First-principles data

amorphous InGaZnO4 with 6.9 OH per nm², reaction [C4H9S]* + Ru(EtCp)2 → EtCp* + [C4H9S]Ru(EtCp) (Ru(EtCp)2 = bis(ethylcyclopentadienyl)ruthenium) at a full inhibitor layer of butanethiol (bound by BuSH + OH* → C4H9S* + H2O; 5.2 per nm²), less one molecule per cell,, 1.16 nm² cell, gas at 10 Pa by transition-state theory on optB88-vdW//r2SCAN+rVV10 (remark: not checked against measurements; a lower path may exist; from a constrained structure, not a true saddle; one patch of a glass that a learned potential made; the final products' energy is unknown; the slab has a lower form; with estimated vibrations) => log10 of the net rate per site in s⁻¹ at 150 °C, ignoring competing reactions -43.0, log10 of the net rate per site in s⁻¹ at 250 °C, ignoring competing reactions -35.1, log10 of the net rate per site in s⁻¹ at 350 °C, ignoring competing reactions -29.7
methylated amorphous SiO2 with 2.8 Si-CH3/nm² and 1.4 OH/nm² (model of SiOCH), bis(cyclopentadienyl)dimethylhafnium adsorbed, supercell area of 1.45 nm² by rev-vdW-DF2//r2SCAN+rVV10 (remark: not checked against measurements; one patch of a glass that a learned potential made; the slab may have a lower form) => energy of molecular adsorption, with negative values meaning bound -0.67 eV
HfO2 in Pca21, interstitial Ti by DD-RSH-CAM (remark: a lower state may be missing; this method missed its lab check) => most positive stable charge 4 e, q_min (lowest stable charge state) -2 e